Calculated properties

adsorbate-free wurtzite-type ZnO(10-10), surface Zn atom (bonded to 3 O, and to N of the adsorbate; 0.1 Å above the adsorbate-free surface's top heavy atom; one of 2 alike) beside the adsorbed product of the step Zr(NMe2)4 → Zr(NMe2)3* + NMe2*, coverage = 0.75/nm2 by PBEsol ΔSCF on r2SCAN+rVV10 geometries (remark: its lab check passed, but had no case like this; its calibration, in a metal, may not carry over; the product may have lower forms) -> BE(Zn 2p3/2) relative to E_vac of the surface prior to adsorption (single-line experimental calibration) 1026.01 eV